Task: estimate the HISS result for the complex formed by a H interstitial defect and an O interstitial defect in Si (net spin 0 μB at charge +1 and 1 μB at charge 0) (remark: one charge is never the lowest (negative U)).
Answer: generalized coordinate change ΔQ, charge states +1/0 1.15 amu^½ Å and largest atomic displacement between the +1 and 0 charge states 0.13 angstrom

Q: What does ωB97M-V//ωB97X-D3(BJ) give for the gas-phase reaction Si(CH3)3(OCH3) + SiH3OH → Si(CH3)3(OSiH3) + CH3OH (second reactant: a molecular model of a lone silanol, in its smallest model; surface modeled: silica) (remark: not checked against measurements)?
A: The ΔrH(298 K) is -17.7 kJ mol⁻¹, the ΔG_rxn (100 °C, 1 bar) is -19.1 kJ mol⁻¹, the ΔG_rxn (200 °C, 1 bar) is -19.0 kJ mol⁻¹, the ΔG_rxn (300 °C, 1 bar) is -18.7 kJ mol⁻¹ and the ΔG_rxn (400 °C, 1 bar) is -18.3 kJ mol⁻¹.

Task: estimate the ωB97M-V/SMD//B3LYP-D4 with no outer waters and a literature proton hydration energy result for the aqueous half-reaction [Ru(C2H3N3)(H2O)5]³⁺ + e⁻ ⇌ [Ru(C2H3N3)(H2O)5]²⁺ (ligand, in any protonation state: 1,2,4-triazole) (remark: this method missed its lab check; the method's mean absolute error on like measurements is 0.49 V).
Answer: E°_red (vs. SHE) 1.03 V

Q: What does DFT (r2SCAN) give for amorphous MgAl2O4 with one added K atom (charge +1, mean over cells) (remark: a learned potential made the glass)?
A: The Bader charge of K at the start of migration is 0.82 e, the net spin moment at the initial site of the migration path is 0 μB, the distance from K to its nearest atom at the start of migration is 2.59 angstrom and the E_strain(IS) of the amorphous host, migration is 1.31 eV.

Q: What does DFT (r2SCAN) give for an O atom (bonded to 2 In and 1 Ga; 3.43 Å from the defect) at an O vacancy holding one H (charge -1; as H on metal; the missing O was bonded to 1 In and 2 Zn; nearest metals Zn at 1.6 Å, Zn at 1.9 Å, In at 2.0 Å, Zn at 3.0 Å and Zn at 3.1 Å) in amorphous In-Ga-Zn oxide (In:Ga:Zn = 1:1:2) (remark: not checked against measurements; a learned potential made the glass; it may ionize in a larger cell; metals trap two of the electrons, and in HSE06 such forms are almost never as stable as charge +1; without the cell's charged background, about 0.2 eV higher per unit of positive charge; with the core hole its sign may differ)?
A: The initial-state O 1s core-level binding energy shift relative to the O average in the defect-free film is -0.37 eV and the initial-state O 1s core-level binding energy shift relative to the same atom in the defect-free structure is -0.11 eV.

Task: estimate the HSE06 (relaxed in HSE06) result for a substitutional nitrogen impurity (N_O) in amorphous InGaZnO4 (at an O site originally bonded to Ga at 1.84 Å, Zn at 1.96 Å, In at 2.19 Å, Fermi level at the conduction band minimum, against ½N2 and ½O2) (remark: a learned potential made the glass; not checked against measurements, and a related check on crystals missed; one site in one model; includes a lasting rearrangement of the glass).
Answer: defect formation energy E^f[X^q] for q = +1 5.70 eV and defect formation energy E^f[X^q] for q = -1 4.00 eV

Q: What does scalar-relativistic Hartree-Fock give for an isolated system of one neutral helium atom and one neutral lutetium atom (lowest electronic state found, spin-unrestricted) (remark: unlike r2SCAN's)?
A: The number of unpaired electrons (nα − nβ) at r = 0.1 Å is 5, the number of unpaired electrons (nα − nβ) at r = 0.125 Å is 5, the number of unpaired electrons (nα − nβ) at r = 0.15 Å is 5 and the number of unpaired electrons (nα − nβ) at r = 0.5 Å is 3.

Q: What does r2SCAN-D4/SMD//B3LYP-D4 with no outer waters give for the aqueous conversion of [CeF5(H2O)2]⁻ (pentagonal bipyramidal, singlet) to [CeF5]⁻ (trigonal bipyramidal, singlet) (balanced by liquid water) (remark: not checked against measurements)?
A: The Gibbs energy change under standard-state conditions at 25 °C is 2.9 kJ mol⁻¹.

Q: What does B2GP-PLYP-D3(BJ)//ωB97X-D3(BJ) give for the gas-phase dissociative electron attachment e⁻ + MgH(OH) → MgH⁻ + OH (remark: not checked against measurements)?
A: The thermochemical threshold Eth(0 K) is 4.02 eV.

Q: What does RPBE give for a single Ru atom adsorbed on Rh(111) (remark: the same calculation in r2SCAN+rVV10 missed its lab check on barriers; functionals disagree on its spin)?
A: The ΔE_hop, easy direction is 0.179 eV.

Q: What does r2SCAN+rVV10 give for strontium-doped HfO2 in the polar Pca2_1 phase, Sr on 3.12% of cation sites with compensating V_O on 1.56% of O sites (stress-free, one quasi-random Hf31SrO63 cell, uniform polarization reversal with the polar and spacer layers swapping roles) (remark: not checked against measurements; another path to the same state is lower)?
A: The polarization reversal barrier is 99.7 meV per formula unit.

Task: estimate the DFT (PBEsol) result for N at the coincidence interface of Rh(111) with TiN(001) (one solute atom per 1.00 nm², matched at 16:11 surface cells, rotated by 4.3°, TiN strained by 2.4% and -0.8%) (remark: the same calculation in r2SCAN missed its lab check; an idealized interface, with no sites tried inside the TiN).
Answer: Rice-Wang ΔW_sep per solute, solute retained on the cleaved Rh surface (< 0 embrittling) -1.38 eV

Task: estimate the CCSD(T)//PBE0-D3(BJ) result for the gas-phase reaction InEt2(hmds) + H2O → InEt2(OH) + SiMe3(NHSiMe3) (hmds: bis(trimethylsilyl)amido) (remark: not checked against measurements).
Answer: ΔH_rxn at 298 K 6.8 kJ mol⁻¹

Task: estimate the one-shot HSE06 on r2SCAN+rVV10 orbitals and geometries result for a free-standing (100) film of 8 cation layers cut from polar orthorhombic (Pca21) ZrO2 (polar axis c, in-plane lattice relaxed, with areas as cut, bare) (remark: not checked against measurements).
Answer: total energy of the corresponding bulk phase relative to the bulk m-phase (P21/c) 62.4 meV per cation

Q: What does LC-ωPBE-D3(BJ)/SMD//B3LYP-D4 give for the aqueous-phase reaction in which HO2⁻ oxidizes the Ge-Ge bond of the germanium model cluster GeH2(OH)-GeH3 (3 further explicit waters, etchant at 1 mol/L, one-step oxidation) (remark: this method missed its lab check; ωB97M-V's barriers for Ge and SiGe are far above those from measured etch rates)?
A: The effective activation Gibbs energy at 25 °C (maximum rise above the lowest preceding minimum, reactants included) is 112.2 kJ mol⁻¹ and the log10 k (Eyring, per bond, k in s⁻¹, 25 °C, 1 M etchant) is -6.9.

Q: What does DFT-LDA give for polar orthorhombic HfO2 containing Zr on 25% of the cation sites in a planar arrangement, adjacent cation planes normal to the a axis being filled in turn (stress-free, Hf24Zr8O64 cell, uniform polarization reversal with the polar and spacer layers swapping roles) (remark: not checked against measurements)?
A: The E_reversed − E_initial (dopants fixed in place) is 0.0 meV per formula unit and the spontaneous polarization Ps (half the switched charge along c) is 56.8 μC/cm².

Task: estimate the DFT (r2SCAN) result for wurtzite GaN with Mg on 16.7% of the cation sites and Ti on 16.7% of the cation sites ((0001) film at 0% biaxial strain, one quasi-random Ga32Mg8Ti8N48 cell) (remark: not checked against measurements).
Answer: kt^2 3.5 %

Q: What does r2SCAN ΔSCF on r2SCAN+rVV10 geometries give for a C atom (in C5HF6O2; bonded to O and 2 C; one of 2 alike) of reacted hexafluoroacetylacetone (enol) (split into C5HF6O2 (on Hf) and H (on O)) on hydroxylated monoclinic HfO2(-111) surface (2.3 terminal OH/nm², 2.3 bridging OH/nm²) (coverage 0.76 per nm²) (remark: not checked against measurements; other products may be lower)?
A: The initial-state part of the C 1s shift (relative to C bonded to O and 2 C in gaseous Hhfac, 1.23, 1.43 and 1.54 Å from its heavy neighbours) is -0.14 eV.

Q: What does hybrid DFT (HSE06) give for the complex formed by a N-for-O substitution and a N-for-O substitution in ZnO (charge +1, spin 1/2, about C1 symmetry, nucleus: Zn with 3 O at 1.92 to 1.93 Å and 1 N at 2.16 Å, 2.16 Å from the atom with the most spin) (remark: this charge is never the stable one; the isotropic part lacks core polarization)?
A: The isotropic hyperfine coupling constant of ⁶⁷Zn is 11.3 MHz and the axial hyperfine parameter b(⁶⁷Zn) (where A∥ = a + 2b) is 1.95 MHz.

Q: What does r2SCAN ΔSCF on r2SCAN+rVV10 geometries give for a C atom (in C2H6N; bonded to 3 H and N; C-N 1.46 Å) of the adsorbed product of the step Ti(NMe2)4 → Ti(NMe2)3* + NMe2* on Ru(0001), with a quarter layer of O in hcp hollows (2×2) (coverage 0.99 per nm²) (remark: its lab check passed, but had no case like this; the product may have lower forms)?
A: The Fermi-referenced C 1s XPS binding energy calibrated to a single measured peak is 285.51 eV.

Q: What does rev-vdW-DF2 give for Ta(NH2)Cl5 on N-terminated ε-TaN(10-11) (remark: this method missed its lab check; some starts fell apart, so it may be short-lived)?
A: The ΔEf [Ta(s), HCl(g), NH3(g), H2(g) reference] is -7.54 eV.

Q: What does DFT (PBEsol) give for Al on Ru's site in a stack of amorphous Al2O3 between Ru(0001) electrodes (in the electrode's outer plane at interface 1, at a site bonded to 1 O + 9 Ru, 10.5×10¹³ per cm²) (remark: one site in one model; not checked against measurements)?
A: The E_f at the electrode Fermi level, relative to fcc Al and hcp Ru is -1.80 eV.

Task: estimate the B2GP-PLYP-D3(BJ)//ωB97X-D3(BJ) result for the gas-phase ion-pair formation e⁻ + TaCl4(OtBu) → TaCl4⁻ + OtBu⁺ (rearranged) + e⁻ (remark: not checked against measurements; a ground state's spin is unsure).
Answer: thermochemical threshold Eth(0 K) 8.61 eV

Q: What does LAK give for BaZn5 in #63 (r2SCAN structure, axes c < b < a)?
A: The specific Sharvin conductance, (111) plane is 0.414 ×10¹⁵ S/m².

Task: estimate the DFT (r2SCAN) result for a Zn atom (bonded to 5 O; to 4 O without the defect; 3.63 Å from the defect) at an O vacancy holding one H (charge -1; as H on metal; the missing O was bonded to 2 In and 2 Zn; nearest metals In at 1.6 Å, In at 1.9 Å, In at 2.5 Å, Zn at 2.5 Å and Zn at 2.8 Å) in amorphous In-Ga-Zn-O (In:Ga:Zn = 5:1:6) (remark: such values missed their lab check; a learned potential made the glass; it may ionize in a larger cell; metals trap two of the electrons, and in HSE06 such forms are almost never as stable as charge +1; includes a lasting rearrangement of the glass; the sign means little, as η is near 1).
Answer: QCC C_Q for Zn-67 -13.1 MHz and η (EFG) 0.97

Task: estimate the optB86b-vdW on r2SCAN geometries result for MoSi2 in #139.
Answer: formation energy -0.5 eV atom⁻¹
Experiment gives it a formation enthalpy of -31.48 kcal/mol (298 K).

Task: estimate the PBEsol ΔSCF on r2SCAN+rVV10 geometries result for a C atom (bonded to 3 H and C; one of 2 alike) of intact adsorbed tricarbonyl(2,3-dimethylbutadiene)ruthenium on TiN(100) (clean surface) (coverage 0.86 per nm²) (remark: not checked against measurements; the hole is probably overscreened in this small cell; a charge-transfer final state, so the main line may lie higher).
Answer: core-level C 1s binding-energy shift (relative to C bonded to 3 H and C in gaseous Ru(dmbd)(CO)3, after adding the adsorbate-free surface's work function) -2.25 eV

Q: What does DFT (r2SCAN) give for an O atom (bonded to 2 Ga and 1 Zn; 3.54 Å from the defect) at an O vacancy holding one H (charge +1; as H on metal; the missing O was bonded to 1 In and 2 Ga; nearest metals Ga at 1.8 Å, In at 2.1 Å, Ga at 2.8 Å, Ga at 3.2 Å and Ga at 3.2 Å) in amorphous In-Ga-Zn-O (In:Ga:Zn = 1:3:2) (remark: not checked against measurements; a learned potential made the glass; without the cell's charged background, about 0.2 eV higher per unit of positive charge; with the core hole its sign may differ)?
A: The initial-state O 1s core-level binding energy shift relative to the O average in the defect-free film is 0.40 eV and the initial-state O 1s core-level binding energy shift relative to the same atom in the defect-free structure is -0.05 eV.

Q: What does RPBE on r2SCAN+rVV10 geometries give for single Nb atom on free-standing ML 1H-MoS2 with an in-plane S divacancy, both vacancies in the top face at adjacent sites (remark: not checked against measurements; from below, a trap on the path costs more to leave)?
A: The penetration barrier from above, relative to the landing site is 3.50 eV and the crossing barrier from the lower face to the upper face, with the landed adatom as initial state is 0.38 eV.

Task: estimate the ωB97M-V//ωB97X-D3(BJ) result for the gas-phase dissociative electron attachment e⁻ + MoCl2(PMe3) → MoCl(PMe3) + Cl⁻ (remark: not checked against measurements).
Answer: thermochemical threshold Eth(0 K) 0.54 eV

Q: What does r2SCAN-D4/SMD//B3LYP-D4 with 12 explicit outer waters give for the aqueous half-reaction [Ni(OH)(H2O)5]²⁺ + e⁻ ⇌ [Ni(OH)(H2O)5]⁺ (remark: the method's mean absolute error on like measurements is 0.30 V; a ligand is largely a radical, so the oxidation state is only formal)?
A: The E°_red (vs. SHE) is 1.93 V.

Task: estimate the DD-RSH-CAM result for a Cu interstitial defect in AlSb (remark: a lower state may be missing; the guest may have taken a host atom's site; a further charge may be stable; this method missed its lab check).
Answer: minimum stable charge q_min -1 e